First-principles data

| crystal | symmetry | case | measured | method | remark | ionization energy [eV] |
|---|---|---|---|---|---|---|
| rock salt lead selenide | - | (110)-oriented surface, 13.1 Å film | - | LAK | - | 4.9 |
| ordered Sr$_{0.5}$Ca$_{0.5}$Te | P4/mmm | (110)-oriented surface, 19.4 Å film | - | LDA | - | 4.7 |
| InGa$_{4}$As$_{3}$Sb$_{2}$ | Imm2 | (010)-oriented surface, 8.5 Å film | - | PBE | - | 4.5 |
| SnS2 | I-42d | (110) surface, 8.7 Å film | SnS2 (P-3m1): ionisation energy = 6.44 eV (single crystal, 300 K, slight surface contamination, possible band bending, XPS) | PBE0@PBE | - | 7.7 |
| magnesium titanate | - | neutral magnesium-on-titanium antisite defect in a sheet, 30-atom cell | - | r²SCAN | doubtful | 4.8 |
| alpha-quartz silica | - | (0001)-oriented surface, 9.2 Å film | SiO2 (amorphous): ionisation energy = 9.4 eV | PBE | - | 8.4 |
| BeCdSSe | R3m | (11-20)-oriented surface, 7.7 Å film | - | PBE0@PBE | - | 7.0 |
| TaWN$_{2}$ | P3m1 | (11-20)-oriented surface, 6.1 Å film | - | PBE | - | 3.9 |
| HfSSe | C2/m | 2D sheet, 2 layers | - | PBE | - | 5.9 |
| CsGaS$_{2}$-mC16 | C2/c | (001)-oriented surface, 13.8 Å film | - | HSE06@PBE | - | 6.0 |
| Ga$_{13}$C$_{2}$ | - | (0001)-cut slab, about 12 Å thick, with Al for the outermost Ga | - | revPBE | - | 3.3 |
| MoSeTe | R3m | 2D sheet, 1 layer | - | LDA | doubtful | 5.8 |
| SnBiSbTe$_{4}$ | - | 2D sheet | - | PBE | - | 4.9 |
| K2MgMnF6 | C2/m | (110) surface, 12.4 Å film | - | PBE | - | 3.5 |
| perovskite barium zirconium sulfide | - | (001)-oriented surface, 7.0 Å film | - | PBE | - | 5.9 |
| SnGeSe4 | P2/m | sheet, 1 layer | - | PBE+D3 | - | 5.7 |